When a surface Mo atom (bonded to 10 Mo, and to 5 C of the adsorbate; 0.3 Å above the adsorbate-free surface's top heavy atom) beside the adsorbed product of the step C5H5* → C5H4* + H* (earlier: Cp is adsorbed alone) on bare Mo(110) surface (adsorbate coverage of 0.89 per nm²) is calculated with r2SCAN+rVV10 (remark: the product may have lower forms), the minimum Mo–Mo bond length is 2.77 angstrom, the length of the longest molybdenum–molybdenum bond is 3.30 angstrom, the closest Mo–C contact distance to the adsorbate is 2.28 angstrom and the longest Mo–C(ads) bond length is 2.34 angstrom.